Computed values

compound, symmetry, system, method, remark, substitution energy [eV]
CuAl5, P4/mmm, "Si substituting for Al (site 1 of 3), 1 in 20", PET-OMAD-S (machine-learned potential), -, 0.3
Ti2MnPt2CuAl2, #115, "aluminum-site germanium (Ge_Al), 1 in 8", r2SCAN+SOC, doubtful: it includes the strain energy of another functional's geometry, 1.5
MgCo6P4, #187, "phosphorus-site chlorine (Cl_P) (9-fold site), 1 in 12", DFT-HSE06, -, 5.3
rutile GeO2, P42/mnm, "V substituting for Ge, 1 in 8", DFT-HSE06, doubtful: it includes the strain energy of another functional's geometry, -2.7